Calculations on CaSrBa2C4O12 (#6) with r2SCAN+rVV10 yield an enthalpy of mixing ΔH_mix from the P21/m end members BaCaC2O6 and BaSrC2O6 of 3.714 meV atom⁻¹.